Computed values

1. RuCoCu<sub>2</sub>Al<sub>6</sub> in P3m1, no. 156, neutral point defect V<sub>Al</sub> (site 4 of 6), 40-atom cell, from the pure elements: HSE06 (remark: doubtful: it includes the strain energy of another functional's geometry) defect formation enthalpy ΔH<sub>f</sub> 3.06 eV
2. Nb<sub>2</sub>Co<sub>3</sub>Ag in Ama2, no. 40, neutral point defect Ag<sub>Co</sub> (site 1 of 3), 36-atom cell, from the pure elements: PET-OMat-S (machine-learned potential) defect formation enthalpy ΔH<sub>f</sub> 1.16 eV
3. PtPdTe<sub>2</sub>Se<sub>2</sub> in Pc, no. 7: SevenNet-0 (machine-learned potential) V/N 22.6 A^3/atom
4. CaAuGa, (100) film, about 8 Å thick (on the ordered crystal's own axes), with Sr for the outermost Ca: HSE06 electronic density of states near the Fermi level (within about 0.2 eV) 0.436 states/eV per atom
5. scrutinyite (PbO<sub>2</sub>): B3PW91 (remark: doubtful) calculated highest occupied to lowest unoccupied eigenvalue gap 0.104 eV
6. TeSeO<sub>4</sub> in Cc, no. 9, point defect Ti<sub>Se</sub>, 1 in 4: HSE06 substitutional energy -7.09 eV
7. TiMnIrZn in F-43m: mBEEF (remark: doubtful: it includes the strain energy of another functional's geometry) ΔE<sub>f</sub> -0.49 eV/atom
8. Rh<sub>4</sub>Ni in I4/mmm, no. 139, (001) slab, 18.2 Å film: PBEsol surface energy per unit area 2.90 J/m^2
9. EuH2 in Pnma, (010) surface, 3.6 Å film: r2SCAN net magnetic moment μ 2.33 μB/atom
10. filled skutterudite PrFe<sub>4</sub>As<sub>12</sub>, neutral point defect As<sub>Fe</sub>, 34-atom cell: vdW-DF2 (remark: doubtful) net spin magnetization integrated over the cell 4.994 μB
11. CrNi<sub>5</sub>Zn<sub>4</sub> in P4/mmm, no. 123, (110) slab, 5.5 Å film: PBEsol (remark: doubtful: the cells may be in different spin or electronic states, so their differences needn't come from the stated change) work function Φ 4.66 eV
12. BaMg<sub>6</sub>Zn<sub>4</sub> in P-6m2, no. 187, point defect Sn<sub>Zn</sub> (8-fold site), 1 in 12: PBEsol electronic density of states near the Fermi level (within about 0.4 eV) 0.384 states/eV per atom
13. TaCu<sub>5</sub> in P4/mmm, no. 123, (110) slab, 7.7 Å film: LDA calculated bandgap energy 0.00 eV
14. CaYO<sub>4</sub> in Cm, no. 8: r2SCAN+SOC electronic density of states near the Fermi level (within about 0.4 eV) 0.838 states/eV per atom
15. Mn<sub>2</sub>Al<sub>3</sub>Si<sub>2</sub> in Cm, no. 8: r2SCAN electronic density of states near the Fermi level (within about 0.2 eV) 0.430 states/eV per atom, spin polarisation of the electronic states near the Fermi level -29.30 %, highest spin magnetic moment among all atomic sites 0.155 μB
16. CuPd<sub>7</sub>Ag<sub>10</sub> in P-1, no. 2, close pair: PET-MAD-S 1.6 (machine-learned potential) pair association energy (negative favors association) 0.096 eV
17. φ-Mn<sub>3</sub>Al<sub>10</sub>, point defect Co<sub>Mn</sub>, 1 in 6: r2SCAN+rVV10 electronic density of states near the Fermi level (within about 0.4 eV) 0.380 states/eV per atom, spin polarisation of the electronic states near the Fermi level -15.53 %, net spin magnetization integrated over the cell 9.393 μB, highest spin magnetic moment among all atomic sites 2.183 μB
18. CdSbP in C2, (100) surface, 4.4 Å film: r2SCAN surface energy per unit area 0.42 J/m^2
19. V2Pt3 in I4/mmm, neutral C interstitial, 25-atom cell: HSE12s electronic density of states near the Fermi level (within about 0.4 eV) 0.520 states/eV per atom
20. Pt<sub>7</sub>Ag<sub>5</sub> in C2/m, no. 12: r2SCAN+rVV10 electronic density of states near the Fermi level (within about 0.4 eV) 0.586 states/eV per atom
21. ordered Al<sub>0.5</sub>Ga<sub>0.5</sub>BiO<sub>4</sub> in Immm, no. 71: r2SCAN+rVV10 V/N 11.5 A^3/atom
22. Ni6Zn2N in P4/mmm, In substituting for Zn, 1 in 8: r2SCAN unit-cell edge length a 3.699 angstrom, c lattice constant 7.090 angstrom, mean dopant-site bond length (CN = 12) 2.637 angstrom, relative change in mean atomic volume 1.570 %
23. Sr<sub>4</sub>CaCdAl<sub>14</sub> in I-42m, no. 121: PBEsol ΔE<sub>f</sub> -0.18 eV/atom
24. Y3InO in Pm-3m, Cd substituting for In, 1 in 8: WC electronic density of states near the Fermi level (within about 0.4 eV) 0.556 states/eV per atom